## RuAu (P4/nmm)
PBEsol results
crystallographic density Dx: 16.23 g/cm^3
mean nearest-neighbour distance: 2.647 angstrom
a: 2.761 angstrom
lattice parameter c: 7.998 angstrom
average distance from the Ru site to its 13 nearest neighbors: 2.793 angstrom

## ordered Mg0.25Hg0.75S (P3m1, No. 156)
r2SCAN results
hole eff. mass (directional harmonic avg.): 0.185 m_e